Calculated properties

A gain peak (mostly the Si-H stretch of SiH bonded to three Si) in the infrared difference spectrum (after less before, reacting groups only, field normal to the surface, 20 cm-1 line width) of the step Si-H* + HfBr4 → Si-HfBr3* + HBr on 2×1-reconstructed (100) face of silicon with one hydrogen atom chemisorbed on every dimer atom (1.2 nm² cell) was studied in r2SCAN+rVV10 (remark: not checked against measurements; this method's intensities are noisy on Si and Ge, and weak ones by twofold or more; the product may have lower forms), where its gain in integrated IR intensity per cell, taken as that of one line of matching height equals 5.9 km/mol.

A gain peak (mostly the antisymmetric deformation of CH3 bonded to O) in the infrared difference spectrum (after less before, reacting groups only, field normal to the surface, 20 cm-1 line width) of the step O-H* + Hf(OMe)4 → O-Hf(OMe)3* + MeOH on hydroxylated m-HfO₂(1̄11) (2.3 terminal OH and 2.3 μ-OH per nm²) (1.3 nm² cell) was studied in r2SCAN+rVV10 (remark: not checked against measurements; the product may have lower forms), where its gain in integrated IR intensity per cell, taken as that of one line of matching height equals 2.6 km/mol.